Simulation summary

Calculations on (1-ethyl-1,4-cyclohexadiene)(ethylbenzene)ruthenium adsorbed on a full inhibitor layer of (dimethylamino)trimethylsilane (bound by SiMe3(NMe2) + H* → SiC3H9* + C2H7N; 0.7 per nm²) on methylated amorphous SiO2 with 2.8 Si-CH3/nm² and 1.4 OH/nm² (model of SiOCH) (1.45 nm² supercell) with transition-state theory on r2SCAN+rVV10 (remark: not checked against measurements; crowded by its periodic images; one patch of a glass that a learned potential made; the slab may have a lower form; with estimated vibrations) yield an Arrhenius desorption activation energy of the intact molecule at 250 °C of 0.68 eV, a log10(ν_des / s⁻¹) for desorption of the intact molecule at 250 °C of 19.1, a log10[k_des,mol (s⁻¹)] at 150 °C of 11.0 and a log10[k_des,mol (s⁻¹)] at 250 °C of 12.5.
With transition-state theory on HSE06-D3(BJ)//r2SCAN+rVV10, we obtain for (1,3-cyclohexadiene)(p-cymene)ruthenium adsorbed on a full inhibitor layer of acetylacetone (enol) (bound by Hacac + NH2* → C5H7O2* + NH3; 3.4 per nm²), less one molecule per cell, on amorphous Si3N4 with 4.3 NH2 and 4.3 NH per nm² (1.16 nm² cell) (remark: not checked against measurements; crowded by its periodic images; one patch of a glass that a learned potential made; the slab has a lower form; with estimated vibrations) an Arrhenius desorption activation energy of the intact molecule at 250 °C of 0.71 eV, a log10[k_des,mol (s⁻¹)] at 150 °C of 10.5 and a log10[k_des,mol (s⁻¹)] at 250 °C of 12.1.
Calculations on benzaldehyde adsorbed on bare Ru(0001) surface (1.01 nm² supercell) with transition-state theory on optB88-vdW//r2SCAN+rVV10 (remark: not checked against measurements) yield an Arrhenius desorption activation energy of the intact molecule at 250 °C of 3.07 eV, a log10[k_des,mol (s⁻¹)] at 150 °C of -16.9, a log10[k_des,mol (s⁻¹)] at 250 °C of -9.9, a log10[k_des,mol (s⁻¹)] at 350 °C of -5.1 and a log10[k_des,mol (s⁻¹)] at 450 °C of -1.8.